Calculations on a (110) film of Ir2ZnAl (about 13 Å thick, with Cu for the outermost Ir) with HSE06 yield a calculated band gap of 0.00 eV.
With WC, we obtain for the Ca$_{2}$Cu$_{3}$Zn(10$\bar{1}$0) surface in #194 (film 4.6 angstroms in thickness) a calculated band gap of 0.00 eV.
With rSCAN, we obtain for Cs2GeBr5I in I4mm a calculated band gap of 0.69 eV.
With r2SCAN, we obtain for Cs$_{2}$Br$_{2}$Cl$_{3}$F in #156 a calculated band gap of 2.88 eV.
With PBEsol, we obtain for the (100) surface of SmRhO3 in Pnma (8.6 Å film) a calculated band gap of 0.00 eV.
Calculations on the Ta$_{4}$Cr(100) surface in #87 (film 10.8 angstroms in thickness) with HSE06 yield a calculated band gap of 0.00 eV.
Calculations on the Ni$_{2}$CuSn$_{4}$(10$\bar{1}$1) surface in #166 (film 10.7 angstroms in thickness) with PBEsol yield a calculated band gap of 0.00 eV.
Calculations on NaMg$_{2}$AlSe$_{4}$ in #121 with HSE06 yield a calculated band gap of 3.57 eV.
Calculations on the Au$_{4}$CuGa(100) surface in #65 (film 8.3 angstroms in thickness) with HISS+SOC yield a calculated band gap of 0.00 eV.
Calculations on the ordered Mg$_{0.5}$Zn$_{0.5}$S(110) surface in #31 (film 10.1 angstroms in thickness) with v2-sregTM yield a calculated band gap of 3.00 eV.
With HSE06, we obtain for the VCr$_{2}$Pt$_{8}$(001) surface in #71 (film 17.3 angstroms in thickness) a calculated band gap of 0.00 eV.
With WC, we obtain for the (001) surface of Sr8Ag in I4/mmm (4.4 Å film) a calculated band gap of 0.00 eV.
With r2SCAN+SOC, we obtain for Sr$_{3}$AuIn$_{3}$Ge$_{2}$ in #189 a calculated band gap of 0.00 eV.
With HSE06, we obtain for the Ga$_{2}$Ge$_{2}$O$_{7}$(010) surface in #12 (film 12.8 angstroms in thickness) a calculated band gap of 4.49 eV.
With HISS, we obtain for Ta$_{2}$Co$_{3}$Cu$_{3}$ in #8 a calculated band gap of 0.00 eV.
Calculations on Fe$_{5}$Si$_{2}$Ge in #139 with mBEEF yield a calculated band gap of 0.00 eV.